Calculated properties

The V_Al× defect (site 4 of 5) in ordered Ga₀.₁₂₅Al₀.₈₇₅N (space group Pmm2) (32-atom supercell) was studied in PBEsol (remark: doubtful: the moment doesn't fit the electron count, so bands are partly filled on this k-mesh), where its net spin magnetic moment per cell equals 2.5 μ_B and its largest local magnetic moment (spin contribution) equals 0.438 μ_B. Within PBE0+D3(BJ), the C_N defect in Hf₃N₂O₃ (space group Cmcm) (12.5% C doping) (remark: doubtful) is found to have a net spin magnetic moment per cell of 1 μ_B and a largest local magnetic moment (spin contribution) of 0.458 μ_B. Within PBE+D3(BJ), C substituting for N (site 2 of 6) in InGa5N6 (space group P3m1) (16.7% C) (remark: doubtful) is found to have a net spin magnetic moment per cell of 0.130 μ_B and a largest local magnetic moment (spin contribution) of 0.021 μ_B. The Ge_Ga defect (next to 1 Ga and 3 S) in AlGaSSe (space group P3m1) (substitution level 1/8) was studied in PBE+D3 (remark: doubtful: the moment doesn't fit the electron count, so bands are partly filled on this k-mesh), where its net spin magnetic moment per cell equals 0.556 μ_B and its largest local magnetic moment (spin contribution) equals 0.086 μ_B. Within PBE, In substituting for Si in beta-Si3N4 (space group P63/m) (1 in 12) (remark: doubtful: the moment doesn't fit the electron count, so bands are partly filled on this k-mesh) is found to have a net spin magnetic moment per cell of 0.671 μ_B and a largest local magnetic moment (spin contribution) of 0.126 μ_B. Within PBEsol, the V_N× defect (site 5 of 6) in Al₄InN₆Sc (space group P3m1) (36-atom supercell) is found to have a net spin magnetic moment per cell of 1 μ_B and a largest local magnetic moment (spin contribution) of 0.153 μ_B. Within r2SCAN, the Zn_Al defect (site 1 of 3) in ordered In₀.₅Al₀.₅N (space group Cm) (substitution level 1/9) is found to have a net spin magnetic moment per cell of 1 μ_B and a largest local magnetic moment (spin contribution) of 0.199 μ_B. The V_Al× defect in 2H-aluminum nitride (36-atom supercell at +1% (0001) epitaxial strain) was studied in PBEsol, where its net spin magnetic moment per cell equals 3 μ_B and its largest local magnetic moment (spin contribution) equals 0.430 μ_B.